Computed values

formula	space group	case	functional	remark	volume [Å³/atom]
Sr3PbTi2O9	P-3m1, trigonal	-	SCAN	-	13
SrMnGa3	Pm-3m, cubic	-	hybrid DFT (HSE06)	-	22
BaZn2	Imma, orthorhombic	-	hybrid DFT (HSE06)	-	27
Mn3Ni5	R-3m, rhombohedral	at 2.5 GPa	DFT (r2SCAN)	doubtful: it relaxed to a cell whose proportions differ from the given one's by over 8%	12
PbMoF6	P312, trigonal	-	DFT (LDA)	-	15
Ti2TaV3C4	P-3m1, trigonal	-	HISS	doubtful: the cell isn't fully relaxed	11
GaAlSTeSe	P1, triclinic	P1 atomic arrangement with 43% mixed pairs	PET-OMAD-S (machine-learned potential)	-	26
Fe3Pt4In	Pmmm, orthorhombic	-	PET-OMat-S (machine-learned potential)	-	15
Zn2AuAl	P4/mmm, tetragonal	-	MS1	-	15
TaCoGe	P4_2/mmc, tetragonal	-	MACE-MPA-0 (machine-learned potential)	-	16
In3AlO6	Cmc2_1, orthorhombic	-	MACE-MPA-0 (machine-learned potential)	-	13
Pd3In2Sn3	R-3m	at 5 GPa	PET-OMAD-S (machine-learned potential)	-	19